DFT results

[r²SCAN] Nb3WMo6 in P21/m, (101) surface: surface energy = 3.3 J/m2
[r²SCAN] Na2BrCl(10-17) slab in R-3m: surface energy = 0.3 J/m2
[r²SCAN] LaPt2Zn4(111) slab in P42/mnm: surface energy = 1.2 J/m2
[r²SCAN] ilmenite-type magnesium metastannate(0001) slab: surface energy = 1.1 J/m2
[r2SCAN+rVV10] scheelite-type BaWO4 in I41/a, (101) surface: surface energy = 0.7 J/m2
[r²SCAN] Sc4N in C2/c, (001) surface: surface energy = 1.2 J/m2
[r²SCAN] stannite Cu2ZnGeTe4(112) slab: surface energy = 0.4 J/m2
[r²SCAN] Mn2CoGa in Imm2, (001) surface: surface energy = 1.8 J/m2
[r2SCAN+rVV10] Cu2AlBS4(110) slab in I-4: surface energy = 1.3 J/m2
[r²SCAN] half-Heusler YNiBi(100) slab, no spin (remark: may be polar): surface energy = 1.2 J/m2
[r2SCAN+rVV10] titanium(IV) oxide-II(010) slab: surface energy = 1.3 J/m2 [measured: TiO2 (rutile, P42/mnm): mean surface energy = 2.2 J/m² (surface enthalpy)]
[GGA-PBEsol] Ca23ZnSn4O32(001) slab in Cmmm: surface energy = 0.7 J/m2
[r²SCAN] HfSe2I2(11-2) slab in C2/m: surface energy = 0.1 J/m2
[r²SCAN] ScFe4Si2 in Pnnm, (130) surface: surface energy = 2.1 J/m2
[r²SCAN] HfZr2O(31-1) slab in C2/c: surface energy = 2.0 J/m2
[r²SCAN] YPd2Cu2Ag in Imm2, (013) surface: surface energy = 1.6 J/m2